First-principles data

Fe2As2O7 in C2/m by HSE12s (remark: doubtful: it relaxed to a cell whose proportions differ from the given one's by over 8%) -> calculated VBM–CBM gap 2.89 eV
SnSi3 in P-6m2 by mBEEF (remark: doubtful: so small a gap may close between the k-points) -> calculated VBM–CBM gap 0.04 eV
W2CuNi in Pmm2 by DFT-LDA -> calculated VBM–CBM gap 0.00 eV
ordered InP0.5As0.5 in C2/m by TPSSh -> calculated VBM–CBM gap 0.80 eV